## alpha-Al₂O₃, Ca–Ge defect pair (Ca_Al–Ge_Al), charge -1, spin 1/2, about C3 symmetry, nucleus: Ca with 6 O at 2.07 to 2.29 Å, part of the defect, 2.88 Å from the atom with the most spin
PBEsol on HSE06 geometries results
remark: this charge is never the stable one
calcium-43 NQCC: -5.06 MHz
integrated spin magnetization in the atom's Voronoi volume: -0.001 electrons

## bixbyite Y₂O₃, Y-site Ca (Ca_Y), charge 0, spin 1/2, on the Y site with 6 O at a mean 2.28 Å, about C1 symmetry, nucleus: Ca with 6 O at 2.29 to 2.52 Å, part of the defect, 2.52 Å from the atom with the most spin
HSE06 results
remark: a lower, rearranged state exists
calcium-43 NQCC: -4.34 MHz
ηQ: 0.32
integrated spin magnetization in the atom's Voronoi volume: 0.000 electrons
l = 0 projected spin population in the atom's PAW sphere: -0.001 electrons
local p-channel spin population (PAW-sphere projection): 0.001 electrons
d contribution to the site's PAW-sphere spin magnetisation: -0.001 electrons